{"formula": "TaN (10-10) (P-62m)/tetragonal BaAu2O4 (110) stack", "xc": "r2SCAN+rVV10", "shortest distance across the interface [Å]": 1.81, "interfacial dipole [eV]": -0.72}
{"formula": "hexagonal NbB2 (10-11)/rhombohedral InF3 (10-14) stack", "xc": "r2SCAN+rVV10", "shortest distance across the interface [Å]": 2.14, "interfacial dipole [eV]": -1.39}
{"formula": "Cmcm LaRh(010) on R-3c Al2O3(0001)", "xc": "r2SCAN+rVV10", "shortest distance across the interface [Å]": 2.47, "interfacial dipole [eV]": -0.04}
{"formula": "L12 HfIr3 (110)/tetragonal ZnGeAs2 (110) stack", "xc": "r2SCAN+rVV10", "shortest distance across the interface [Å]": 2.36, "interfacial dipole [eV]": -0.12}